{"formula": "ScSb3S6", "sg": "R-3, rhombohedral", "xc": "SevenNet-l3i5 (machine-learned potential)", "bulk modulus [GPa]": 26}
{"formula": "TaOs2In", "sg": "Fm-3m, cubic", "xc": "HSE06 hybrid DFT", "bulk modulus [GPa]": 277}
{"formula": "Ag2HgSe4", "sg": "I41/a, tetragonal", "xc": "optB88-vdW", "bulk modulus [GPa]": 37}
{"formula": "Ca2ZnO3", "sg": "P-3m1, trigonal", "xc": "MACE-MPA-0 (machine-learned potential)", "bulk modulus [GPa]": 124}
{"formula": "RbZnP", "sg": "P63/mmc, hexagonal", "xc": "MACE-MPA-0 (machine-learned potential)", "bulk modulus [GPa]": 34}
{"formula": "YCu4Si2", "sg": "I4/mmm", "xc": "PET-OMat-S (machine-learned potential)", "bulk modulus [GPa]": 114}
{"formula": "Ca2AuGa", "sg": "Fm-3m, cubic", "xc": "WC", "bulk modulus [GPa]": 49}
{"formula": "TiAg2", "sg": "P6/mmm", "xc": "EAM (force field)", "bulk modulus [GPa]": 116}
{"formula": "SrCaMgS3", "sg": "C2/c, monoclinic", "xc": "GGA-PBEsol", "bulk modulus [GPa]": 61}
{"formula": "CsSr2O6I", "sg": "R3, rhombohedral", "xc": "r2SCAN meta-GGA", "bulk modulus [GPa]": 64}
{"formula": "Ta2WN3", "sg": "R32, rhombohedral", "xc": "r2SCAN meta-GGA", "bulk modulus [GPa]": 373}
{"formula": "Nb2MoRu4Ir", "sg": "P4/mmm, tetragonal", "xc": "GGA-PBEsol", "bulk modulus [GPa]": 293}
{"formula": "LaTiP2", "sg": "R-3m, rhombohedral", "xc": "PET-OMAD-S (machine-learned potential)", "bulk modulus [GPa]": 98}
{"formula": "Au3Sn", "sg": "Pmmn, orthorhombic", "xc": "GGA-PBEsol", "bulk modulus [GPa]": 125}
{"formula": "TaAgNiCu", "sg": "I-4m2, tetragonal", "xc": "MACE-MPA-0 (machine-learned potential)", "bulk modulus [GPa]": 170}
{"formula": "PtPdAgIn", "sg": "Pmmm, orthorhombic", "xc": "GGA-PBEsol", "bulk modulus [GPa]": 168}
{"formula": "Ti2NbRh3", "sg": "P4/mmm, tetragonal", "xc": "SevenNet-l3i5 (machine-learned potential)", "bulk modulus [GPa]": 210}
{"formula": "HgCu3S3Te", "sg": "R3m, rhombohedral", "xc": "SevenNet-l3i5 (machine-learned potential)", "bulk modulus [GPa]": 70}
{"formula": "K2LiIrCl6", "sg": "I4/m", "xc": "r2SCAN meta-GGA", "bulk modulus [GPa]": 28}
{"formula": "ordered Ba0.5Sr0.5Ni2", "sg": "Immm, orthorhombic", "xc": "PET-OMat-S (machine-learned potential)", "bulk modulus [GPa]": 57}
{"formula": "ordered GaTe0.5S0.5", "sg": "P63mc, hexagonal", "xc": "PBEsol+D3(BJ)", "bulk modulus [GPa]": 40}
{"formula": "ordered TiAuCuIn0.5Al0.5", "sg": "P-4m2, tetragonal", "xc": "PET-OMat-S (machine-learned potential)", "bulk modulus [GPa]": 125}
{"formula": "Rb2NaZnF6", "sg": "Fm-3m, cubic", "xc": "r2SCAN meta-GGA", "bulk modulus [GPa]": 48}
{"formula": "GaAl2Sb3", "sg": "Imm2, orthorhombic", "xc": "GGA-PBEsol", "bulk modulus [GPa]": 53}